BaPtAl2 (R3m) by v2-sregTM → density of states within about 0.4 eV of the Fermi level 0.679 states/eV per atom
Y3Sc2 (R-3m), neutral missing Sc atom, 35-atom host supercell by r2SCAN+SOC → density of states within about 0.4 eV of the Fermi level 1.642 states/eV per atom
YIn3N4 (Pm-3m), neutral missing Y atom, 32-atom host supercell by PBEsol → density of states within about 0.4 eV of the Fermi level 0.566 states/eV per atom
Hf5Ga2C3 (C2/m) by TM → density of states within about 0.4 eV of the Fermi level 0.270 states/eV per atom
TaPt6Ga (P4/mmm) by HSE06 → density of states within about 0.4 eV of the Fermi level 0.178 states/eV per atom
TiPt4S3Se7 (P3m1), P substituting for S (site 1 of 3), substituted fraction x = 1/9 by HSEsol → density of states within about 0.4 eV of the Fermi level 0.096 states/eV per atom
MoAl5 (P6322), Cd substituting for Mo, 1 in 6 by r2SCAN+D3(BJ) → density of states within about 0.4 eV of the Fermi level 0.276 states/eV per atom
HfNbSn2S8 (P3m1) by HSE06+D3(BJ) → density of states within about 0.4 eV of the Fermi level 0.152 states/eV per atom
ZrPdIn5 (P4/mmm) by AM05 → density of states within about 0.4 eV of the Fermi level 0.478 states/eV per atom
Ca4Ag2ZnGa (R-3m) by vdW-DF3-opt1 → density of states within about 0.4 eV of the Fermi level 0.662 states/eV per atom
WRu3Si2 (P4/mmm), Ge substituting for Si, with 12.5% germanium by r2SCAN+SOC → density of states within about 0.4 eV of the Fermi level 0.405 states/eV per atom
Pd2Si (P31m), Mn substituting for Pd (11-fold site), substituted fraction x = 1/18 by HSE06 → density of states within about 0.4 eV of the Fermi level 0.145 states/eV per atom, spin polarisation near the Fermi level -16.90 %, net spin moment of the cell 4.547 μB, largest spin moment on one atom 4.399 μB
Mg4Au3Ga (P4/mmm) by AM05 → density of states within about 0.4 eV of the Fermi level 0.280 states/eV per atom
BaSc2Pt2 (I4/mmm) by SG4 → density of states within about 0.4 eV of the Fermi level 0.833 states/eV per atom
BaPt2P (I41/amd), Te substituting for P, substituted fraction x = 1/8 by r²SCAN → density of states within about 0.4 eV of the Fermi level 0.277 states/eV per atom
BaCu3O4 (Cmmm), Ge substituting for Cu (site 2 of 2), substituted fraction x = 1/12 by PBEsol (remark: doubtful: the moment doesn't fit the electron count, so bands are partly filled on this k-mesh) → density of states within about 0.4 eV of the Fermi level 0.289 states/eV per atom, spin polarisation near the Fermi level -4.10 %, net spin moment of the cell 2.012 μB, largest spin moment on one atom 0.413 μB